{"compound": "RuSr2O2S2", "space_group": "Imm2, #44", "method": "GGA-PBE", "formation energy [eV per atom]": -1.54}
{"compound": "GeHf3O8", "space_group": "R3m", "method": "AM05", "formation energy [eV per atom]": -2.84}
{"compound": "Sn2HfGeO8", "space_group": "Cm, #8", "method": "DFT-LDA", "remark": "doubtful: it includes the strain energy of another functional's geometry", "formation energy [eV per atom]": -2.35}
{"compound": "InAlGa2As4", "space_group": "Cm", "method": "MACE-MPA-0 (machine-learned potential)", "formation energy [eV per atom]": -0.34}
{"compound": "AlGaY2N4", "space_group": "Pmm2, #25", "method": "r²SCAN", "remark": "doubtful: it includes the strain energy of another functional's geometry", "formation energy [eV per atom]": -1.22}
{"compound": "NbTa2Cs3O9", "space_group": "P-3m1, #164", "method": "SevenNet-l3i5 (machine-learned potential)", "formation energy [eV per atom]": -2.31}
{"compound": "CuInO", "space_group": "Aem2, #39", "method": "MACE-MPA-0 (machine-learned potential)", "formation energy [eV per atom]": -0.56}
{"compound": "Au3RbSe2", "space_group": "P-3m1, #164", "method": "PBEsol+D3(BJ)", "formation energy [eV per atom]": -0.27}